Simulation summary

InGaZnO₄ (amorphous, quench rate = 270 K/ps), In atom (bonded to 4 O and 1 H; to 5 O without the defect; 1.78 Å from the defect) at interstitial H (charge -1; as H on metal; nearest metals Zn at 1.7 Å, In at 1.8 Å, Ga at 2.5 Å, Zn at 3.3 Å and Zn at 3.3 Å) by LAK on r2SCAN geometries (remark: such values missed their lab check, which had only other elements; a learned potential made the glass; usually not the lowest form at this charge; the sign means little, as η is near 1) => indium-115 quadrupolar coupling C_Q -174 MHz
amorphous In-Ga-Zn oxide (In:Ga:Zn = 4:2:3), O vacancy (charge +1; the missing O was bonded to 1 In, 1 Ga and 1 Zn; nearest metals Ga at 1.9 Å, Zn at 2.4 Å, In at 2.5 Å, Zn at 2.9 Å and In at 3.5 Å) by HSE06 on r2SCAN geometries (remark: not checked against measurements; a learned potential made the glass; it may ionize in a larger cell; this form is never the stable one in HSE06) => standard deviation σ of the entire In, Ga and H hyperfine pattern in ESR 107.5 mT, standard deviation of the complete electron paramagnetic resonance line shape from hyperfine coupling to all indium, gallium and hydrogen nuclei but the single largest contributor 29.7 mT, spin participation ratio (as a fraction of a cell of about 170 atoms) 0.027
N-decorated (101̄3)[12̄10] symmetric tilt grain boundary in hcp Ru, interstitial impurity, 4.5 impurity atoms per nm² by LAK + Landauer transport (remark: the same calculation in r2SCAN missed its lab check on pure metals' clean boundaries; may not be converged) => additional specific resistance due to the solute 0.139 fΩ m², specific resistance 0.458 fΩ m², mean electron reflectivity 44.8 %, Landauer conductance per unit area 0.9771 ×10¹⁵ S/m²
4H-SiC, In substituting for C, substitutional site 2b, coordination number 4 with Si ligands, mean bond length at the site 1.88 Å by r2SCAN meta-GGA => Bader charge of the In atom in charge state +4 0.29 e, Bader charge of the In atom in charge state 0 -0.46 e, Bader charge of the In atom in charge state -1 -0.57 e